First-principles data

When Zn2Hg4STe5 (No. 156) is calculated with r2SCAN+rVV10+SOC (remark: doubtful: so small a gap may close between the k-points), the theoretical band-gap energy is 0.0 eV.
We ran GW (G0W0 from r2SCAN) on CdB2TiO6 (No. 148) and found that its theoretical band-gap energy is 4.9 eV.
We ran HSE on BaTaNbO6 (No. 8) and found that its theoretical band-gap energy is 5.2 eV.
We ran GGA-PBEsol on BaHfSe3 (No. 2) and found that its theoretical band-gap energy is 0.0 eV.
When Sc3InN4 (No. 123) (+0.5% uniaxial strain along [001]) is calculated with HSE, the theoretical band-gap energy is 1.4 eV.
When Ca2SeH2 (No. 139) is calculated with HSE, the theoretical band-gap energy is 2.9 eV.
When Cu2CdSiS2Se2 (No. 5) is calculated with MS2, the theoretical band-gap energy is 1.0 eV.
When RbKBr2F2 (Cmcm) is calculated with HISS, the theoretical band-gap energy is 4.1 eV.
We ran HSE on CoCuSn4 (No. 123) and found that its theoretical band-gap energy is 0.0 eV.
When K2Na2TiTe4 (No. 21) (+1% biaxial strain in the (100) plane) is calculated with r²SCAN, the theoretical band-gap energy is 1.5 eV.
We ran HISS on majindeite (Mg2Mo3O8) (remark: doubtful: the cells may differ in a second way, such as a distortion that only some of them made, so their differences needn't come from the stated change) and found that its theoretical band-gap energy is 2.5 eV.
We ran HSE on CrAg8 (No. 139) and found that its theoretical band-gap energy is 0.0 eV.
We ran HSE on Au2TiSe3 (No. 44) and found that its theoretical band-gap energy is 1.0 eV.
When Co3Ni (No. 221) (at 3 GPa) is calculated with HSE, the theoretical band-gap energy is 0.0 eV.
We ran rMS-RPBEl on TiTaAgAl (No. 47) (on the lattice of TiTaRuAl) and found that its theoretical band-gap energy is 0.0 eV.
We ran SCAN+rVV10 on GaAl3 (Cmmm) and found that its theoretical band-gap energy is 0.0 eV.
When Sc3Ru2Tl (No. 123) is calculated with HISS, the theoretical band-gap energy is 0.0 eV.
We ran HISS+SOC on KNaTl2I4 (No. 10) and found that its theoretical band-gap energy is 3.4 eV.
When Sr2BiSbO6 (No. 148) is calculated with DD-RSH-CAM, the theoretical band-gap energy is 4.3 eV.
When SrV2PdO8 (No. 147) is calculated with HSE, the theoretical band-gap energy is 3.5 eV.
When Ti5Pt3 (No. 115) is calculated with HISS, the theoretical band-gap energy is 0.0 eV.
We ran HSE06+D3(BJ) on Eu2GaAl (No. 160) and found that its theoretical band-gap energy is 0.0 eV.
We ran GGA-PBEsol on SnSi11 (No. 156) and found that its theoretical band-gap energy is 0.0 eV.
We ran M06-SX on YNi2P2 (P-3m1) and found that its theoretical band-gap energy is 0.0 eV.
We ran M11 on ScAl2CNO (No. 166) (+3% uniaxial strain along [11-20]) (remark: doubtful: the k-mesh, or the interpolation on it, may be too coarse) and found that its theoretical band-gap energy is 7.6 eV.
When CuAl3P2Se2 (No. 115) is calculated with r²SCAN, the theoretical band-gap energy is 1.2 eV.
When TaPt (phase not stated) is measured, the band gap is 0 eV (a metal, no gap). When TaPt (No. 51) is calculated with HISS, the theoretical band-gap energy is 0.0 eV.
When Hf2NbGa (No. 123) is calculated with HSE, the theoretical band-gap energy is 0.0 eV.
When Cu2HgGeS2Te2 (No. 42) (on the lattice of Cu2HgSnS2Te2) is calculated with GGA-PBEsol, the theoretical band-gap energy is 0.0 eV.
When Sc2SbSe (No. 123) is calculated with HSE, the theoretical band-gap energy is 0.0 eV.
When RbNa2F3 (No. 71) is calculated with HSE, the theoretical band-gap energy is 7.7 eV.
We ran revPBE0 on lutetium orthotantalate (No. 12) and found that its theoretical band-gap energy is 6.3 eV.